Hf₂PdN (space group R3̄m, No. 166) / HSE06 / N(E) within ~0.2 eV of EF 0.428 states/eV per atom / average Fermi velocity 5.087 10⁵ m/s
TiW (space group Fd3̄m, No. 227) / r2SCAN+SOC / N(E) within ~0.2 eV of EF 1.396 states/eV per atom / average Fermi velocity 4.070 10⁵ m/s
lithium monoboride (LiB) (space group P6₃/mmc, No. 194), on the lattice of IrB / LDA / N(E) within ~0.2 eV of EF 0.459 states/eV per atom / average Fermi velocity 5.706 10⁵ m/s
Zr2Ti2PbAs (space group I4mm) / r²SCAN / N(E) within ~0.2 eV of EF 0.738 states/eV per atom
Au₂CuSiTe₄ (space group I4̄, No. 82) / HSE06 / N(E) within ~0.2 eV of EF 0.507 states/eV per atom
AgGeSeS₂ (space group C2/m, No. 12), +3% biaxial strain in the (001) plane / r2SCAN+D3(BJ) / N(E) within ~0.2 eV of EF 0.620 states/eV per atom / E_strain 6.467 meV atom⁻¹ / avg. in-plane stress (+ = tension) 1.489 GPa
TaNb2Ru (space group F-43m) / LDA / N(E) within ~0.2 eV of EF 0.572 states/eV per atom / average Fermi velocity 5.240 10⁵ m/s
BaMgInSn₂ (space group I4̄m2, No. 119) / HSE06 / N(E) within ~0.2 eV of EF 0.338 states/eV per atom / Voigt–Reuss–Hill shear modulus 13.55 GPa / aggregate Young's modulus Y (VRH) 36.40 GPa / elastic stiffness coefficient c11 63.34 GPa / elastic stiffness coefficient c12 19.75 GPa / elastic stiffness coefficient c13 30.88 GPa
WMoPt₄ (space group P4/mmm, No. 123) / HSE06 / N(E) within ~0.2 eV of EF 0.547 states/eV per atom / Voigt–Reuss–Hill shear modulus 127.6 GPa / aggregate Young's modulus Y (VRH) 333.1 GPa / elastic stiffness coefficient c11 542.6 GPa / elastic stiffness coefficient c12 105.1 GPa / elastic stiffness coefficient c13 206.8 GPa
CoGeN₂ (space group P6₃/mmc, No. 194) / vdW-DF2 / N(E) within ~0.2 eV of EF 0.793 states/eV per atom / Voigt–Reuss–Hill shear modulus 74.47 GPa / aggregate Young's modulus Y (VRH) 190.4 GPa / elastic stiffness coefficient c11 209.8 GPa / elastic stiffness coefficient c12 98.26 GPa / elastic stiffness coefficient c13 85.35 GPa
LiRu₂Si (space group Fm3̄m, No. 225), on the lattice of LiCo2Si / mBEEF / N(E) within ~0.2 eV of EF 0.693 states/eV per atom / average Fermi velocity 6.927 10⁵ m/s
CaLaPd₂As₂ (space group P3̄m1, No. 164), +2.4% uniaxial strain along [11-20] / r2SCAN+D3(BJ) / N(E) within ~0.2 eV of EF 0.283 states/eV per atom / longitudinal stress in uniaxial tension (+) or compression (−) 2.574 GPa